{"formula": "CaIn2Ni", "sg": "Cmcm, No. 63", "xc": "DFT (r2SCAN)", "mean phonon frequency (Ca) [cm-1]": 157, "mean phonon frequency (Ni) [cm-1]": 148, "mean phonon frequency (In) [cm-1]": 108}
{"formula": "Fe15Co", "sg": "Pm-3m", "xc": "DFT (r2SCAN)", "mean phonon frequency (Fe) [cm-1]": 220, "mean phonon frequency (Co) [cm-1]": 223}
{"formula": "LaZnSbS", "sg": "R-3m", "xc": "r2SCAN+rVV10", "mean phonon frequency [cm-1]": 140, "Debye temperature of the mean phonon frequency [K]": 268, "widest phonon gap [cm-1]": 31, "zero point energy [meV/atom]": 26.0, "isochoric specific heat at 298 K [J/(g K)]": 0.266}
{"formula": "Pd2Si2Sr", "sg": "I4/mmm, No. 139", "xc": "DFT (r2SCAN)", "mean phonon frequency (Sr) [cm-1]": 129, "mean phonon frequency (Pd) [cm-1]": 110, "mean phonon frequency (Si) [cm-1]": 256}
{"formula": "ClMoO4Tm", "sg": "C2/m, No. 12", "xc": "DFT (r2SCAN)", "mean phonon frequency (Tm) [cm-1]": 123, "mean phonon frequency (Mo) [cm-1]": 306, "mean phonon frequency (O) [cm-1]": 436, "mean phonon frequency (Cl) [cm-1]": 171}
{"formula": "CaHg2", "sg": "P6/mmm, No. 191", "xc": "DFT (r2SCAN)", "mean phonon frequency (Ca) [cm-1]": 133, "mean phonon frequency (Hg) [cm-1]": 66}
{"formula": "Fe3F8·2H2O", "sg": "P-1", "xc": "r2SCAN+U", "mean phonon frequency (Fe) [cm-1]": 256, "mean phonon frequency (O) [cm-1]": 391, "mean phonon frequency (H) [cm-1]": 1687, "mean phonon frequency (F) [cm-1]": 283}
{"formula": "Ga2TeS2", "sg": "Cc", "xc": "r2SCAN+rVV10", "mean phonon frequency (Ga) [cm-1]": 173, "mean phonon frequency (Te) [cm-1]": 117, "mean phonon frequency (S) [cm-1]": 244}